Computed values

We ran HSEsol on WS3 (P-421m, no. 113) and found that its calculated band gap is 1.75 eV.
As measured, FeSi (B20, P213) at ambient pressure has a band gap of 0.05 eV (at low temperature, approximate). We ran AM05 on epsilon-FeSi (under an applied pressure of 2 GPa) (remark: doubtful: the gap is so narrow that the bands may be crossed or inverted) and found that its calculated band gap is 0.12 eV.